bare anatase TiO2(101), ordered monolayer of the carboxylic acid C12H22O2 (R-COOH → RCOO* + H*, R = undec-10-enyl, H* on a surface anion) | optB88-vdW on rev-vdW-DF2 geometries (remark: this kind of calculation missed its lab check) | surface density that minimises the energy per adsorbed molecule (2.58, 3.45 and 5.17 compared): 3.45 molecules/nm²
clean Ag(111), ordered monolayer of the phosphonic acid C11H25O4P (R-PO(OH)2 → RPO3H* + ½ H2, R = 11-hydroxyundecyl) | optB88-vdW on rev-vdW-DF2 geometries (remark: this kind of calculation missed its lab check) | surface density that minimises the energy per adsorbed molecule (3.47, 3.97 and 4.63 compared): 3.97 molecules/nm²
clean Ir(111), ordered monolayer of the thiol C2H6S (R-SH → RS* + ½ H2, R = ethyl) | r²SCAN+rVV10 on rev-vdW-DF2 geometries (remark: this kind of calculation missed its lab check) | surface density that minimises the energy per adsorbed molecule (3.93, 4.49 and 5.24 compared): 3.93 molecules/nm²
bare tetragonal SrTiO3(001), SrO-ended, ordered monolayer of the sulfonic acid C18H38O3S (R-SO3H → RSO3* + H*, R = octadecyl, H* on a surface anion) | BEEF-vdW on rev-vdW-DF2 geometries (remark: this kind of calculation missed its lab check) | surface density that minimises the energy per adsorbed molecule (2.2, 3.3 and 4.95 compared): 2.20 molecules/nm²